DFT results

crystal; symmetry; case; method; remark; result
Na2AgPbCl6; R3; -; LDA; -; density of states within about 0.4 eV of the Fermi level 0.286 states/eV per atom
ordered Zr0.625Ti0.375N; P4/mmm; -; r2SCAN; -; density of states within about 0.4 eV of the Fermi level 0.373 states/eV per atom
Ba2N2At; P-1; La at the Ba position, 1 in 12; r2SCAN; -; density of states within about 0.4 eV of the Fermi level 0.359 states/eV per atom
TiMo6Al; C2/m; neutral missing Mo atom (next to 2 Al, 4 Mo and 2 Ti), 24-atom cell; HSE06; -; density of states within about 0.4 eV of the Fermi level 0.595 states/eV per atom
MnNi6Ga; P4/mmm; Fe substituting for Mn, 1 in 4; r2SCAN; -; "density of states within about 0.4 eV of the Fermi level 0.602 states/eV per atom; spin polarisation near the Fermi level -34.94 %; net spin moment of the cell 26.2 μB; largest spin moment on one atom 3.629 μB"
Zr2CoNi; P21/m; -; BLYP; -; density of states within about 0.4 eV of the Fermi level 0.809 states/eV per atom
LaCuIn3; Fmm2; -; HSE06; -; "density of states within about 0.4 eV of the Fermi level 0.286 states/eV per atom; shear modulus (Hill average) 32.39 GPa; Young's modulus (Hill average) 83.51 GPa; Poisson's ratio (Hill average) 0.289; longitudinal speed of sound in a polycrystal 3.805 km/s; transverse speed of sound in a polycrystal 2.072 km/s"
Nb2MoRu; P4/mmm; -; r2SCAN+SOC; -; density of states within about 0.4 eV of the Fermi level 0.485 states/eV per atom
Au3Ag2Bi3; P63/mcm; In at the Ag position, 1 in 8; r2SCAN-L; -; density of states within about 0.4 eV of the Fermi level 0.378 states/eV per atom
MgSc2Au; P4/mmm; neutral missing Sc atom, 32-atom cell; PBEsol; -; density of states within about 0.4 eV of the Fermi level 0.757 states/eV per atom
FeCo2Ge2; Pmma; Sb substituting for Ge (9-fold site), 25% Sb; LDA (VWN); -; "density of states within about 0.4 eV of the Fermi level 0.968 states/eV per atom; spin polarisation near the Fermi level -31.19 %; net spin moment of the cell 4.947 μB; largest spin moment on one atom 2.143 μB"
TaIr4Al5; P4/mmm; In at the Al position (site 2 of 3), 1 in 20; MS-B86bl; -; density of states within about 0.4 eV of the Fermi level 0.271 states/eV per atom
Ti2IrRhNi2Al2; P-4m2; Hf at the Ti position, 1 in 8; BEEF-vdW; -; density of states within about 0.4 eV of the Fermi level 0.806 states/eV per atom
Sr3Mg2In9; C2/m; Ge at the In position (8-fold site), 1 in 18; r2SCAN; -; density of states within about 0.4 eV of the Fermi level 0.362 states/eV per atom
Ca3Pt6PdB2; C2/m; neutral Ca vacancy (20-fold site), 36-atom cell; PBEsol; -; density of states within about 0.4 eV of the Fermi level 0.340 states/eV per atom
Nb4W2RuCu; R-3m; -; r2SCAN+SOC; -; density of states within about 0.4 eV of the Fermi level 0.552 states/eV per atom
Pd6NiAg; P4/mmm; neutral missing Pd atom (next to 4 Ni and 8 Pd), 32-atom cell; PBEsol; -; "density of states within about 0.4 eV of the Fermi level 1.312 states/eV per atom; spin polarisation near the Fermi level -29.71 %; net spin moment of the cell 7.461 μB; largest spin moment on one atom 0.905 μB"
paramelaconite (Cu4O3); -; P at the Cu position (4-fold site), 1 in 16; r2SCAN; -; "density of states within about 0.4 eV of the Fermi level 0.277 states/eV per atom; spin polarisation near the Fermi level -22.20 %; net spin moment of the cell 5.883 μB; largest spin moment on one atom 0.625 μB"
W3Mo2Si10; I4/mmm; Sb substituting for Si (site 2 of 5), 10% Sb; mBEEF; -; density of states within about 0.4 eV of the Fermi level 0.207 states/eV per atom
Nb3WAl2C2; P3m1; -; HSE06; -; density of states within about 0.4 eV of the Fermi level 0.296 states/eV per atom
TaMo2Se2Te4; P3m1; neutral Mo-on-Ta antisite, 36-atom cell; optB88-vdW; -; density of states within about 0.4 eV of the Fermi level 0.527 states/eV per atom
MoMnFeAl; P4mm; Ti at the Mn position, 1 in 8; HSE06; -; density of states within about 0.4 eV of the Fermi level 0.243 states/eV per atom
Ti2TaB6; P6/mmm; C at the B position, 1 in 18; r2SCAN+SOC; -; density of states within about 0.4 eV of the Fermi level 0.238 states/eV per atom
Ta3Nb2CrC6; P3m1; Fe at the Cr position, 1 in 4; optPBE-vdW; -; "density of states within about 0.4 eV of the Fermi level 0.385 states/eV per atom; spin polarisation near the Fermi level 5.65 %; net spin moment of the cell 6.982 μB; largest spin moment on one atom 2.025 μB"
Ta3Nb2TiC6; P-1; -; HSE12+SOC; -; density of states within about 0.4 eV of the Fermi level 0.263 states/eV per atom
Hf5S3Se5Te2; P3m1; Br substituting for Se (site 2 of 5), 1 in 15; TM; -; density of states within about 0.4 eV of the Fermi level 0.239 states/eV per atom
Au2InGa2; P63/mmc; neutral Ga-on-In antisite, 30-atom cell; r2SCAN; -; density of states within about 0.4 eV of the Fermi level 0.312 states/eV per atom
CaRh3Sn2; P6mm; -; optB88-vdW; -; density of states within about 0.4 eV of the Fermi level 0.504 states/eV per atom
Nb4GeSe8; P-1; neutral Ge-on-Nb antisite (site 1 of 2), 26-atom cell; r2SCAN; -; density of states within about 0.4 eV of the Fermi level 0.394 states/eV per atom
MoAl5; P6322; Pt at the Al position (site 1 of 3), 1 in 30; PBEsol; -; density of states within about 0.4 eV of the Fermi level 0.350 states/eV per atom
Sc2Ti2BiSb; I4mm; neutral Sb vacancy, 30-atom cell; HSE12s; -; density of states within about 0.4 eV of the Fermi level 0.897 states/eV per atom
SrPtAl6; P4/mmm; -; SCAN; doubtful; density of states within about 0.4 eV of the Fermi level 0.261 states/eV per atom